Simulation summary

CoCrCl₆ in C2, monoclinic was studied in r2SCAN+U+rVV10 shifted to the HSE06 gap, where its direct absorption onset at α = 1 μm⁻¹ equals 3.41 eV, its calculated excess of the optical onset over the energy gap equals 0.18 eV, its direct absorption onset at α = 10 μm⁻¹ equals 3.62 eV, its α at 589 nm (direct transitions only) equals 0.00 per μm and its η_max of an ideal 0.5 μm thick solar cell (direct transitions only) equals 1.6 %.
Within r2SCAN+U shifted to the HSE06 gap, Sr2CrSbO6 in I4/m is found to have a direct absorption onset at α = 1 μm⁻¹ of 3.79 eV, a calculated excess of the optical onset over the energy gap of 0.30 eV, a direct absorption onset at α = 10 μm⁻¹ of 5.46 eV, an α at 589 nm (direct transitions only) of 0.00 per μm and a η_max of an ideal 0.5 μm thick solar cell (direct transitions only) of 0.5 %.
Li₂CaGeCl₆ in C2/c, monoclinic was studied in r2SCAN+rVV10 shifted to the HSE06 gap, where its direct absorption onset at α = 1 μm⁻¹ equals 5.19 eV, its calculated excess of the optical onset over the energy gap equals 0.01 eV, its direct absorption onset at α = 10 μm⁻¹ equals 5.29 eV, its α at 589 nm (direct transitions only) equals 0.00 per μm and its η_max of an ideal 0.5 μm thick solar cell (direct transitions only) equals 0.0 %.
Ca2MnAsO6 in P21/m was studied in r2SCAN+U shifted to the HSE06 gap, where its direct absorption onset at α = 1 μm⁻¹ equals 3.13 eV, its calculated excess of the optical onset over the energy gap equals 0.29 eV, its direct absorption onset at α = 10 μm⁻¹ equals 3.94 eV, its α at 589 nm (direct transitions only) equals 0.00 per μm and its η_max of an ideal 0.5 μm thick solar cell (direct transitions only) equals 2.8 %.
Within r2SCAN+rVV10 shifted to the HSE06 gap, C₃HF₆KO₄S₂ in C2/c, monoclinic is found to have a direct absorption onset at α = 1 μm⁻¹ of 6.65 eV, a calculated excess of the optical onset over the energy gap of 0.07 eV, a direct absorption onset at α = 10 μm⁻¹ of 6.69 eV, an α at 589 nm (direct transitions only) of 0.00 per μm and a η_max of an ideal 0.5 μm thick solar cell (direct transitions only) of 0.0 %.
C₁₀H₈N₆O₇ in P-1, triclinic was studied in r2SCAN+rVV10 shifted to the HSE06 gap, where its direct absorption onset at α = 1 μm⁻¹ equals 2.95 eV, its calculated excess of the optical onset over the energy gap equals 0.24 eV, its direct absorption onset at α = 10 μm⁻¹ equals 3.01 eV, its α at 589 nm (direct transitions only) equals 0.00 per μm and its η_max of an ideal 0.5 μm thick solar cell (direct transitions only) equals 4.7 %.
Within r2SCAN+U shifted to the HSE06 gap, Ca(VO)₂(PO₄)₂·4H₂O in P1, triclinic is found to have a direct absorption onset at α = 1 μm⁻¹ of 3.98 eV, a calculated excess of the optical onset over the energy gap of 0.22 eV, a direct absorption onset at α = 10 μm⁻¹ of 6.55 eV, an α at 589 nm (direct transitions only) of 0.00 per μm and a η_max of an ideal 0.5 μm thick solar cell (direct transitions only) of 0.0 %.
Within r2SCAN+rVV10 shifted to the HSE06 gap, Cs₄Au₆S₅ in P31m, trigonal is found to have a direct absorption onset at α = 1 μm⁻¹ of 3.28 eV, a calculated excess of the optical onset over the energy gap of 0.16 eV, a direct absorption onset at α = 10 μm⁻¹ of 3.86 eV, an α at 589 nm (direct transitions only) of 0.00 per μm and a η_max of an ideal 0.5 μm thick solar cell (direct transitions only) of 2.3 %.
BaMo3O10 in P21/c was studied in r2SCAN shifted to the HSE06 gap, where its direct absorption onset at α = 1 μm⁻¹ equals 3.95 eV, its calculated excess of the optical onset over the energy gap equals 0.19 eV, its direct absorption onset at α = 10 μm⁻¹ equals 4.51 eV, its α at 589 nm (direct transitions only) equals 0.00 per μm and its η_max of an ideal 0.5 μm thick solar cell (direct transitions only) equals 0.1 %.
Within r2SCAN+rVV10 shifted to the HSE06 gap, Dy2Te5O13 in P-1 (remark: 4f levels left out) is found to have a direct absorption onset at α = 1 μm⁻¹ of 4.27 eV, a calculated excess of the optical onset over the energy gap of 0.09 eV, a direct absorption onset at α = 10 μm⁻¹ of 4.47 eV, an α at 589 nm (direct transitions only) of 0.00 per μm and a η_max of an ideal 0.5 μm thick solar cell (direct transitions only) of 0.0 %.
CrBr2·2H2O in C2/m was studied in r2SCAN+U+rVV10 shifted to the HSE06 gap, where its direct absorption onset at α = 1 μm⁻¹ equals 3.04 eV, its calculated excess of the optical onset over the energy gap equals 0.22 eV, its direct absorption onset at α = 10 μm⁻¹ equals 5.67 eV, its α at 589 nm (direct transitions only) equals 0.00 per μm and its η_max of an ideal 0.5 μm thick solar cell (direct transitions only) equals 3.6 %.
Within r2SCAN shifted to the HSE06 gap, monoclinic RDP in P2₁/c, monoclinic is found to have a direct absorption onset at α = 1 μm⁻¹ of 8.33 eV, a calculated excess of the optical onset over the energy gap of 1.20 eV, a direct absorption onset at α = 10 μm⁻¹ of 9.06 eV, an α at 589 nm (direct transitions only) of 0.00 per μm and a η_max of an ideal 0.5 μm thick solar cell (direct transitions only) of 0.0 %.